How well do first-principles methods describe ThRhGa (P-62m)?

Lattice constant a. Calculations give 7.182 Å with DFT (r2SCAN). In the lab it is 7.214 Å (Fe2P type).

Lattice constant c. Calculations give 4.093 Å with DFT (r2SCAN). Measurements give 4.044 Å (Fe2P type).